| Formula | Space group | Case | Method | Remark | Result |
|---|---|---|---|---|---|
| amorphous indium gallium zinc oxide (In:Ga:Zn = 2:1:3 in atomic ratio) with interstitial hydrogen | - | averaged over O sites with 1 Ga + 3 Zn neighbours | r2SCAN | a learned potential made the glass; not checked against measurements | energy relative to the average O site, charge +1 0.09 eV |
| 6R-CaGe$_2$ | - | - | r2SCAN | - | a (hexagonal axes) 3.999 angstrom; c (hexagonal axes) 30.403 angstrom |
| borophosphosilicate glass (Si$_{28}$B$_6$P$_4$O$_{75}$, B:P:Si = 3:2:14) | - | one H2 molecule, geometry: transition state, site: bottleneck of one cell, ring atoms: 4 Si, 1 B, 2 P, 7 O, center to nearest atom of undisturbed glass: 1.96 Å, closest contact: H–O 2.35 Å | r2SCAN+rVV10 | the glass is a bond-switching model | total Bader charge of the molecule 0.01 e; bond length of the molecule 0.737 angstrom; greatest distance moved by any atom of the glass 0.46 angstrom; deformation energy of the glass 0.23 eV |
| amorphous InGaZnO$_4$ | - | In atom (neighbours O at 2.14, 2.16, 2.24, 2.27, 2.32 and 2.35 Å; nearest metal Zn at 3.15 Å; 3.85 Å from the defect) at an O vacancy (charge +1; the missing O was bonded to 1 In and 3 Ga; nearest metals Ga at 2.0 Å, Ga at 2.3 Å, Ga at 2.4 Å, In at 2.5 Å and Ga at 3.7 Å) | LAK on r2SCAN geometries | a learned potential made the glass; it may ionize in a larger cell; this form is never the stable one in HSE06 | integrated s spin density within the atom's PAW sphere 0.002 electrons; on-site p spin magnetisation within the PAW radius 0.000 electrons; d spin density integrated over the atom's PAW sphere 0.000 electrons |
| the aqueous cleavage of the Si-N bond of Si(NH2)3-N(SiH3)2 (a cluster model of silicon nitride) by HF | - | 3 further explicit waters, etchant at 1 mol/L, associative path | LC-ωPBE-D3(BJ)/SMD//B3LYP-D4 | this method missed its lab check; the change with temperature is unreliable; probably overstates the barrier, as another protonated group would leave first; ωB97M-V's Si-N barriers are far below those from measured etch rates | decadic logarithm of the Eyring–Polanyi rate per bond in s⁻¹ at 80 °C with etchant at 1 mol dm⁻³ 1.5 |
| amorphous gallium-zinc oxide (1:2 Ga:Zn) | - | Ga atom (neighbours O at 1.82, 1.84, 1.88 and 1.88 Å; nearest metal Ga at 2.83 Å; 4.14 Å from the defect) at an O vacancy (charge +1; the missing O was bonded to 1 Ga and 2 Zn; nearest metals Ga at 1.8 Å, Zn at 2.1 Å, Zn at 2.3 Å, Zn at 3.2 Å and Ga at 3.4 Å) | LAK on r2SCAN geometries | not checked against measurements; a learned potential made the glass; it may ionize in a larger cell; the isotropic part lacks core polarization; this form is never the stable one in HSE06 | ⁶⁹Ga isotropic hyperfine coupling constant 93.0 MHz; principal ⁶⁹Ga hyperfine coupling constant of smallest magnitude 90.0 MHz; principal ⁶⁹Ga HFCC (middle in magnitude) 91.0 MHz; largest-magnitude principal component of the gallium-69 hyperfine interaction 98.0 MHz |
| D0a MoNi$_3$ | - | after r2SCAN structural relaxation, unit cell with a < c < b | LAK | - | (ρ₀λ)_a, constant mean free path 20.4 ×10⁻¹⁶ Ω m²; (ρ₀λ)_b, constant mean free path 4.88 ×10⁻¹⁶ Ω m²; resistivity–mean free path product for transport along c, constant-λ approximation 28.9 ×10⁻¹⁶ Ω m²; ρ·λ (constant-MFP model, with ρ taken as 3/Tr σ) 10.4 ×10⁻¹⁶ Ω m² |
| gas-phase dissociative ionization e⁻ + Si(nPr)(OMe) → Si(OMe)⁺ + nPr + 2 e⁻ | - | - | B2GP-PLYP-D3(BJ)//ωB97X-D3(BJ) | not checked against measurements | E$_{th}$ (thermochemical, 0 K) 9.05 eV |
| gaseous Al(CH3)Cl2 | - | p = 10 Pa, p(N$_2$) = 100 Pa | unimolecular rate theory on ωB97M(2)//PBE0-D3(BJ) | the same calculation in ωB97M-V missed its lab check on main-group rates | log k upper limit (base 10, k in s⁻¹) for total one-step unimolecular decomposition at 100 °C -31.4; log k upper limit (base 10, k in s⁻¹) for total one-step unimolecular decomposition at 200 °C -21.1; log k upper limit (base 10, k in s⁻¹) for total one-step unimolecular decomposition at 300 °C -14.5; log k upper limit (base 10, k in s⁻¹) for total one-step unimolecular decomposition at 400 °C -10.1; T at which k$_{uni}$,max = 0.01 s⁻¹ (upper bound, all one-step unimolecular decomposition channels) 745 °C |
| substitutional Sc at the Co site 3.8 Å below the Si-terminated CoSi$_2$(111) surface | - | off-site relaxation of Sc | RPBE on rescaled rev-vdW-DF2 geometries | the same calculation in rev-vdW-DF2 missed its lab check on pure metals; the thin clean slab is slightly more stable with its upper planes slid; a host atom moved far off its site | Sc-on-Co substitutional formation energy E$_{form}$ with chemical potentials from the elemental solids (Co ferromagnetic) 1.78 eV |
| ZnO (space group P63mc) doped with 1.2×10²¹ cm⁻³ S (2.78% of the O sublattice) | - | periodic dopants in the neutral charge state, lattice vectors of the r2SCAN-relaxed undoped host, spin-orbit effects omitted | r2SCAN | not checked against measurements | root-mean-square matrix element for electron scattering by dopants, multiplied by the cell volume, at wavevector transfer 0.60 Å⁻¹ and 1.05 eV from the band edge 36 eV Å³ |
| bare RuAl (110) substrate | - | Mo atom (in F5Mo; bonded to 5 F, and to Ru of the surface) of reacted MoF6 (split into F5Mo (on Al and Ru) and F (on Al and Ru)), adsorbed at a surface density of 1.00 × 10¹⁴ per cm² | r2SCAN+rVV10 | other products may be lower | shortest Mo-F bond distance 1.84 angstrom; max. Mo-F bond distance 2.20 angstrom; adsorbate–surface Mo–Ru bond length 2.23 angstrom; height along the surface normal, measured from the adsorbate-free slab's topmost heavy atom 2.0 angstrom |
| bare α-Al2O3(0001) | - | C atom (in CH3; bonded to 3 H, and to Al of the surface) of reacted SiHMe3 (split into C2H7Si (on Al and O) and CH3 (on Al)), coverage 0.73 per nm² | r2SCAN ΔSCF on r2SCAN+rVV10 geometries | not checked against measurements; other products may be lower | core-level C 1s binding-energy shift (relative to C bonded to 3 H and Si in gaseous SiHMe3) -1.81 eV; initial-state part of the C 1s shift (relative to C bonded to 3 H and Si in gaseous SiHMe3) -0.78 eV; final-state (screening) part of the C 1s shift (relative to C bonded to 3 H and Si in gaseous SiHMe3) -1.03 eV |
| amorphous Si3N4 with 4.3 NH2 and 4.3 NH per nm² | - | W(CO)6 adsorbed, 1.16 nm² cell, gas at 10 Pa | transition-state theory on rev-vdW-DF2//r2SCAN+rVV10 | not checked against measurements; one patch of a glass that a learned potential made; the slab has a lower form | log10 of the equilibrium fractional coverage of the molecular (non-dissociated) precursor state at 250 °C, ignoring its reactions -9.4 |
| aluminum at a Σ5 coincidence-site-lattice symmetric tilt boundary in fcc Cu, (310) plane and [001] tilt axis | - | replacing Cu, 2.47 solute atoms per nm² | LAK + Landauer transport | the same calculation in r2SCAN missed its lab check on pure metals' clean boundaries; the functionals differ widely on the added resistance; may not be converged | excess specific resistance relative to the clean boundary 0.005 fΩ m²; RA 0.162 fΩ m²; 1 − T̄ (T̄ = mean electron transmission probability) 15.6 %; Landauer conductance divided by cross-sectional area 0.9640 ×10¹⁵ S/m² |
| isolated neutral Mo–Pd diatomic system | - | lowest-energy electronic state found | scalar-relativistic r2SCAN | - | HOMO energy at 2.2 Å -4.46 eV |
| hydrogen-terminated silicon (100)-(2×1) with one hydrogen atom at each end of every dimer | - | band of the bend of CH bonded to two C and Ru (mixed with the C-C stretch of CH bonded to two C and Ru; the 4th highest in wavenumber of 6 such; 2 modes per cell) at the reacting site after the step Si-H* + RuCp2 → Si-Ru(C5H5)* + CpH, computational cell 1.2 nm² in area | rev-vdW-DF2 | the product may have lower forms | harmonic freq. (intensity-weighted avg.) 982 1/cm |
| adsorbed WF$_6$ on alpha-quartz SiO$_2$(0001), 9.7 geminal SiOH/nm² | - | associative (non-dissociative) adsorption at 0.70 nm⁻² | RPA+rSE@PBEsol//r2SCAN+rVV10 | not checked against measurements | E$_{ads}$ (negative for stable adsorption) -0.31 eV |
| gas-phase reaction Ge2H6 → GeH(GeH3) + H2 | - | - | PBE0-D3(BJ) | - | imaginary frequency of the transition state (absolute value) 1132 1/cm; shortest Ge-H distance in the transition state (breaking bond) 1.577 Å; longest Ge-H distance in the transition state (breaking bond) 1.699 Å; forming H-H bond length in the transition state 1.264 angstrom |
| reaction Pt(cyclo[CH2CH2CHCHCH2CHCHCH])* → Pt* + cyclo[CH2CH2CHCHCH2CHCHCH]* on Si-terminated PtSi(011) (axes b < a < c) | - | - | r2SCAN+rVV10//rev-vdW-DF2 | this method puts whole depositions too far uphill; the surface itself rearranges | reaction energy with each species adsorbed separately 0.76 eV |
| reaction Al(acac)(CH3)2* → Al(acac)(CH3)* + CH3* on Rh(111) | - | acac: acetylacetonate | rev-vdW-DF2 | this method puts whole depositions too far uphill; a bond is so stretched that an adsorbate may be little more than its pieces | reaction energy with each species adsorbed separately -0.40 eV |
| a-InGaZnO (In:Ga:Zn = 1:3:6) | - | Zn atom (bonded to 4 O at 1.83 to 2.10 Å), non-defective cell, melt-quench realization 4 | HSE06 on r2SCAN geometries | such values missed their lab check; a learned potential made the glass | ⁶⁷Zn C_Q -29.1 MHz |
| (001)-oriented SrIrO$_3$/P4mm-PbZr$_{0.5}$Ti$_{0.5}$O$_3$/SrIrO$_3$ heterostructure with SrO-terminated electrodes under short-circuit boundary conditions | - | 17 cation planes thick, ending in (Zr,Ti)O2, ordered alloy, cubic perovskite SrIrO3 strained to fit the film, abrupt single-domain model, planes counted from the interface that the polarization points away from | r2SCAN+rVV10 | not checked against measurements | LDOS at E$_F$ (cation plane 13) 1.8e-05 per eV per cation; LDOS at E$_F$ (cation plane 14) 2.9e-05 per eV per cation; LDOS at E$_F$ (cation plane 15) 0.00053 per eV per cation; LDOS at E$_F$ (cation plane 16) 0.0016 per eV per cation; LDOS at E$_F$ (cation plane 17) 0.022 per eV per cation |
| wurtzite GaN | P6$_3$mc | hafnium on the gallium site, +1 charge state, 1 × 10²⁰ defects per cm³, at 300 K within the relaxation time approximation, excluding scattering by free carriers | HSE06 (partly with r2SCAN force constants) + T-matrix and Boltzmann transport | the same calculation in r2SCAN missed its lab check on dopants that give free carriers; the defect's scattering is probably a little low; from a small supercell, whose images affect the defect strongly | frequency up to which the spectral thermal conductivity integrates to 50% of κ$_{lat}$ 2.1 THz; phonon MFP at 50% thermal conductivity accumulation 420 nm |